Simulation summary

crystal & symmetry & case & theory & remark & surface energy [J/m2] \\
\hline
rhombohedral K$_{8}$Bi$_{7}$SbO$_{24}$ (0001) surface & R3 & - & DFT-r2SCAN & - & 0.3 \\
trigonal Sr$_{4}$ZrIr$_{2}$O$_{9}$ (21-30) surface & P321 & - & DFT-r2SCAN & may be polar & 1.1 \\
tetragonal Be$_{4}$Zn$_{2}$As$_{2}$Te$_{3}$ (100) surface & I-4m2 & - & DFT-r2SCAN & - & 0.5 \\
monoclinic ordered Na$_{0.5}$Li$_{0.5}$Te$_{0.5}$S$_{1.5}$ (100) surface & P2$_{1}$/c & - & DFT-r2SCAN & - & 0.1 \\
SnO(SO4) & Pnma & (011) surface & DFT-r2SCAN & - & 0.4 \\
tetragonal Hf$_{4}$MoGe$_{3}$ (211) surface & I4/mcm & - & DFT-r2SCAN & - & 2.1 \\
triclinic In$_{31}$Bi$_{29}$O (10-1) surface & P1 & - & r2SCAN+rVV10 & - & 0.5 \\
triclinic Ba$_{6}$Sr$_{4}$V$_{6}$O$_{25}$ (1-10) surface & P1 & - & DFT-r2SCAN & - & 0.7 \\
tetragonal CePt$_{12}$ (100) surface & I4/mmm & - & DFT-PBEsol & - & 1.7 \\
rhombohedral Y$_{6}$WO$_{12}$ (3-1-21) surface & R-3 & - & r2SCAN+rVV10 & - & 1.2 \\
trigonal Mn$_{2}$Fe$_{7}$Si$_{3}$ (10-12) surface & P-3m1 & - & DFT-r2SCAN & - & 2.2 \\
tetragonal Sr$_{12}$Al$_{14}$O$_{32}$Te (110) surface & I-4 & - & DFT-r2SCAN & may be polar & 1.2 \\
defect pyrochlore CsTaTeO$_{6}$ (211) surface & Imma & - & DFT-r2SCAN & may be polar & 1.2 \\
orthorhombic CuZn$_{23}$O$_{24}$ (011) surface & Cmmm & - & DFT-r2SCAN & - & 0.9 \\
tetragonal TaHg$_{2}$Ga (110) surface & P4/mmm & - & DFT-r2SCAN & - & 0.7 \\
cubic Sr$_{5}$Rh$_{6}$Ga$_{6}$ (110) surface & Im-3m & - & DFT-r2SCAN & - & 1.0 \\
orthorhombic Nd$_{2}$CuInS$_{5}$ (101) surface & Pnma & - & DFT-r2SCAN & - & 0.7 \\
orthorhombic TaMo$_{2}$Ga$_{2}$B$_{4}$ (001) surface & Pmma & - & DFT-r2SCAN & - & 1.4 \\
rhombohedral K$_{2}$H(CN) & R3m & (10-11) face & r2SCAN+rVV10 & - & 0.3 \\
orthorhombic BeAl$_{2}$SiO$_{6}$ (011) surface & Cmce & - & DFT-r2SCAN & - & 1.6 \\
rhombohedral BaEuO$_{2}$ (10-11) surface & R-3m & - & DFT-r2SCAN & - & 0.6 \\
C15 Laves phase CeIr$_{2}$ (210) surface & - & - & DFT-r2SCAN & - & 1.9 \\
monoclinic Cs$_{2}$Cu$_{4}$ScReTe$_{4}$Se$_{4}$ (001) surface & C2 & - & DFT-r2SCAN & - & 0.2 \\
CaHgMo2O8 & I-4 & (213) surface & DFT-r2SCAN & - & 0.6 \\